Task: estimate the MACE-MPA-0+D3(BJ) (machine-learned potential) result for Y2ScCu2AgO6 [No. 5].
Answer: transverse speed of sound in a polycrystal 2.552 km/s and elastic Debye temperature 347.1 K

Q: What does r2SCAN meta-GGA give for Zn2SeTe [No. 160] (+1% biaxial strain parallel to (0001))?
A: The strain normal to the (0001) plane is -0.565 %.

Q: What does r2SCAN meta-GGA give for HfTaCu [No. 123]?
A: The volume is 17.3 Å³/atom.

Q: What does DFT (PBEsol) give for Pb3Sn2SeTe4 [I4mm] (+2.4% uniaxial strain along [100])?
A: The lowest optical phonon at the zone centre (negative if imaginary) is -34.13 cm⁻¹.

Task: estimate the r2SCAN meta-GGA result for delafossite LaCuO2 [R-3m] (+3% uniaxial strain along [11-20]).
Answer: lowest optical phonon at the zone centre (negative if imaginary) 111.2 cm⁻¹

Q: What does r2SCAN meta-GGA give for NbWSi2C4 [No. 156]?
A: The calculated band gap is 0.00 eV.

Q: What does Stillinger-Weber (force field) give for Hg3Zn2S5 [No. 160]?
A: The volume is 22.9 Å³/atom.

Q: What does PBEsol+D3(BJ) give for RbNaLiH3 [No. 44] (remark: doubtful: it includes the strain energy of another functional's geometry)?
A: The energy of mixing from RbNa2H3 and RbLi2H3 in the Immm structure is 16.74 meV/atom.